DFT results

Compound  Symmetry  Functional  Remark  Incompressibility [GPa]
AuLiP₂  #12  SevenNet-0 (machine-learned potential)  -  31
WMoTa₁₀  #2  EAM (force field)  -  204
ZnPtSr₂  #38  GGA-PBEsol  -  38
PbSn₃Ca₂Te₆  #5  GGA-PBEsol  doubtful: it relaxed to a cell whose proportions differ from the given one's by over 8%  44
SnHfGe₂O₈  #35  GGA-PBEsol  -  212
RuYLa₂Ca  #123  MACE-MPA-0 (machine-learned potential)  -  46
In₅Tl₃S₄  #156  PET-MAD-S 1.6 (machine-learned potential)  -  28
AlCuTa  #129  PET-OMat-S (machine-learned potential)  -  133
Pd₂Rb₄Se₃S  #8  MACE-MPA-0 (machine-learned potential)  -  27
Pb₂KRbS₃  #8  DFT-LDA  -  15
AgZrTi  #107  PET-OMat-S (machine-learned potential)  -  99
SnLi₂MgSe₃Te  #8  PET-OMat-S (machine-learned potential)  -  30
VY₂AsO₈  #119  PET-OMAD-S (machine-learned potential)  -  133
FeCrNb₂  #225  GGA-PBEsol  -  231
SnZnNa₂SeS₃  #8  PET-OMat-S (machine-learned potential)  -  35
V₂Nb₃CN₄  #156  PET-OMat-S (machine-learned potential)  -  315